First-principles data

Calculations on Pb on Si's site in diamond cubic Si (Fd-3m) (with the pure elements as reservoirs) with r²SCAN with HSE06 band edges (remark: not checked against measurements) yield a formation energy with Fermi level in mid gap of 1.40 eV and a most stable charge with Fermi level in mid gap of 0.00 e.
Calculations on a $\mathrm{Ni_{i}}$ center in GeSi$_3$ (P$\bar{4}$m2) (ordered structure, atoms exchanged with the bulk elements) with r²SCAN with HSE06 band edges (remark: a lower state may be missing; not checked against measurements) yield a formation energy with Fermi level in mid gap of 0.88 eV and a most stable charge with Fermi level in mid gap of 0.00 e.
With HSE06, we obtain for B on N's site in YAl3N4 (Cm) (an ordered alloy, on the 2a site with 2 Al + 2 Y neighbours at a mean 1.99 Å, with the pure elements as reservoirs) (remark: not checked against measurements) a formation energy with Fermi level in mid gap of 3.26 eV, a most stable charge with Fermi level in mid gap of 2 e, a formation energy with Fermi level at valence band top (charge +4) of -2.35 eV, a formation energy with Fermi level at valence band top (charge +2) of -0.48 eV, a formation energy with Fermi level at valence band top (charge +1) of 1.87 eV and a formation energy with Fermi level at valence band top (charge 0) of 4.41 eV.
Calculations on a $\mathrm{Si_{i}}$ center in 2H-MoTe$_2$ (P6$_3$/mmc) (μ$_i$ = μ$_i$(pure element) for every species) with rev-vdW-DF2 with HSE06 band edges (remark: a lower state may be missing; not checked against measurements) yield a formation energy with Fermi level in mid gap of 1.06 eV and a most stable charge with Fermi level in mid gap of 0.00 e.
Calculations on interstitial O in diamond-cubic Ge (Fd-3m) (with the pure elements as reservoirs) with rev-vdW-DF2 with HSE06 band edges (remark: an unsure finite-size correction; a lower state may be missing; not checked against measurements) yield a formation energy with Fermi level in mid gap of -1.24 eV and a most stable charge with Fermi level in mid gap of 0.00 e.
With r²SCAN with HSE06 band edges, we obtain for As on C's site in C (Fd-3m) (with the pure elements as reservoirs) (remark: not converged with the cell's size; not checked against measurements) a formation energy with Fermi level in mid gap of 8.44 eV and a most stable charge with Fermi level in mid gap of 1 e.
With r²SCAN+rVV10 with HSE06 band edges, we obtain for S on Se's site in monoclinic As2Se3 (P21/c) (on the 4e site with 2 As neighbours at a mean 2.41 Å, with the pure elements as reservoirs) (remark: not checked against measurements) a formation energy with Fermi level in mid gap of -0.09 eV and a most stable charge with Fermi level in mid gap of 0.00 e.
With r²SCAN with HSE06 band edges, we obtain for a $\mathrm{Pb_{Si}}$ center in 3C-CSi (F$\bar{4}$3m) (μ$_i$ = μ$_i$(pure element) for every species) (remark: not converged with the cell's size; not checked against measurements) a formation energy with Fermi level in mid gap of 4.94 eV and a most stable charge with Fermi level in mid gap of 0.00 e.
With r²SCAN with HSE06 band edges, we obtain for a $\mathrm{Pd_{Ti}}$ center in rutile O$_2$Ti (μ$_i$ = μ$_i$(pure element) for every species) (remark: not checked against measurements) a formation energy with Fermi level in mid gap of 8.76 eV and a most stable charge with Fermi level in mid gap of 0.00 e.
Calculations on a $\mathrm{Si_{Se}}$ center in alpha-GeSe (Pnma) (μ$_i$ = μ$_i$(pure element) for every species) with HSE06 (remark: not checked against measurements) yield a formation energy with Fermi level in mid gap of 2.28 eV, a most stable charge with Fermi level in mid gap of -2 e, a formation energy with Fermi level at valence band top (charge 0) of 2.57 eV and a formation energy with Fermi level at valence band top (charge -2) of 3.64 eV.
Calculations on a $\mathrm{Ti_{La}}$ center in hexagonal La$_2$O$_3$ (P$\bar{3}$m1) (μ$_i$ = μ$_i$(pure element) for every species) with HSE06 (remark: a hybrid suits this metal reservoir poorly; not checked against measurements) yield a formation energy with Fermi level in mid gap of 0.52 eV, a most stable charge with Fermi level in mid gap of 1 e, a formation energy with Fermi level at valence band top (charge +1) of -2.12 eV, a formation energy with Fermi level at valence band top (charge 0) of 1.96 eV, a formation energy with Fermi level at valence band top (charge -1) of 6.72 eV and a formation energy with Fermi level at valence band top (charge -2) of 11.57 eV.
With r²SCAN with HSE06 band edges, we obtain for La on Al's site in MgAl2O4 spinel (Fd-3m) (with the pure elements as reservoirs) (remark: not converged with the cell's size; not checked against measurements) a formation energy with Fermi level in mid gap of 3.24 eV and a most stable charge with Fermi level in mid gap of 0.00 e.
Calculations on Zn on Al's site in alpha-Al2O3 (R-3c) (with the pure elements as reservoirs) with rev-vdW-DF2 with HSE06 band edges (remark: not checked against measurements) yield a formation energy with Fermi level in mid gap of 4.18 eV and a most stable charge with Fermi level in mid gap of -1 e.
Calculations on a $\mathrm{Fe_{i}}$ center in FeSi-type RuSi (μ$_i$ = μ$_i$(pure element) for every species) with r²SCAN with HSE06 band edges (remark: an unsure finite-size correction; a lower state may be missing; not checked against measurements) yield a formation energy with Fermi level in mid gap of 4.14 eV and a most stable charge with Fermi level in mid gap of 0.00 e.
Calculations on a $\mathrm{In_{Cu}}$ center in Cu$_2$O (Pn$\bar{3}$m) (μ$_i$ = μ$_i$(pure element) for every species) with HSE06 (remark: not checked against measurements) yield a formation energy with Fermi level in mid gap of 0.92 eV, a most stable charge with Fermi level in mid gap of 0.00 e, a formation energy with Fermi level at valence band top (charge +1) of 0.36 eV and a formation energy with Fermi level at valence band top (charge 0) of 0.92 eV.
Calculations on a $\mathrm{Mg_{Al}}$ center in Al$_7$N$_8$Sc (Cm) (chemically ordered alloy, 2a site, 4 N neighbors, mean bond length 1.91 Å, elemental reservoirs) with r²SCAN with HSE06 band edges (remark: not checked against measurements) yield a formation energy with Fermi level in mid gap of 1.65 eV and a most stable charge with Fermi level in mid gap of -1 e.